Calculated properties

compound; symmetry; theory; remark; result
Cs2Te3; Cmc21; DFT-r2SCAN; -; hole mass (harmonic mean over directions) 1.254 m_e
Ag2ZnSiO4; I-4; DFT (LDA); -; hole mass (harmonic mean over directions) 2.272 m_e
Mo4S2Te5Se; Pm; r²SCAN+rVV10; -; "hole mass (harmonic mean over directions) 1.715 m_e; shear modulus (Hill average) 29.81 GPa; Young's modulus (Hill average) 72.54 GPa; energy of mixing from Mo2STe3 and Mo2SSe3 in the Pmn21 structure 0.634 meV/atom; Poisson's ratio (Hill average) 0.217"
Cs5KS6; Amm2; TPSS; doubtful; hole mass (harmonic mean over directions) 3.118 m_e
ordered Ba0.25Sr0.75O2; Pmm2; AM05; -; hole mass (harmonic mean over directions) 2.135 m_e
RbAlSe2; Ama2; DFT-r2SCAN; doubtful; hole mass (harmonic mean over directions) 1.942 m_e
BaCaWO3F4; Cc; DFT (LDA); doubtful; hole mass (harmonic mean over directions) 5.629 m_e
RbCaCO3F; P-6m2; DFT-PBEsol; doubtful; hole mass (harmonic mean over directions) 1.514 m_e
ordered InGa0.5Al0.5O3; R-3; DFT-HSE06; -; hole mass (harmonic mean over directions) 1.329 m_e
Ba4N2HBr; R-3m; DFT-r2SCAN; -; hole mass (harmonic mean over directions) 1.467 m_e
SbAsSe4; Cm; rev-vdW-DF2; -; "hole mass (harmonic mean over directions) 0.185 m_e; energy of mixing from AsSe2 and SbSe2 in the C2/m structure 8.692 meV/atom"
MgScGaSe4; P222; MGGAC; -; hole mass (harmonic mean over directions) 1.309 m_e
copper molybdate (CuMoO4); Cmcm; DFT-HSE06; doubtful; hole mass (harmonic mean over directions) 3.579 m_e
ordered Mg0.4Cd0.6Se0.4Te0.6; Cm; DFT-r2SCAN; doubtful; hole mass (harmonic mean over directions) 0.538 m_e
ordered Mg0.25Zn0.5Hg0.25Te; I-4; SCAN+rVV10; -; hole mass (harmonic mean over directions) 0.204 m_e
InGaSe3; P21/m; GAM; -; hole mass (harmonic mean over directions) 0.631 m_e
GaAl2B2N5; Imm2; DFT (LDA); doubtful; hole mass (harmonic mean over directions) 0.687 m_e
ordered Hf0.25Zr0.25Ti0.5O2; I-4; DFT-r2SCAN; -; hole mass (harmonic mean over directions) 1.713 m_e
ordered Zn0.5Cd0.5GePAs; C2; AM05; -; hole mass (harmonic mean over directions) 0.107 m_e
K3Na3Cd3SnPb2S12; C2; DFT-r2SCAN; -; "hole mass (harmonic mean over directions) 0.995 m_e; median energy of the optical transitions 5.758 eV; energy of mixing from KNaCdSnS4 and KNaCdPbS4 in the I-4 structure 0.323 meV/atom"
LiBaSr3Bi3O12; R-3m; DFT-PBEsol; -; hole mass (harmonic mean over directions) 1.211 m_e
Na2PtS2; Immm; DFT-r2SCAN; -; hole mass (harmonic mean over directions) 1.130 m_e
Hf3S2Se2Te2; C2; mBEEF; -; hole mass (harmonic mean over directions) 0.288 m_e
MnCdAl4O8; F-43m; DFT-r2SCAN; -; "hole mass (harmonic mean over directions) 1.685 m_e; shear modulus (Hill average) 76.70 GPa; Young's modulus (Hill average) 204.1 GPa; largest spin moment on one atom 4.470 μB; energy of mixing from CdAl2O4 and MnAl2O4 in the Fd-3m structure 6.151 meV/atom; Poisson's ratio (Hill average) 0.331"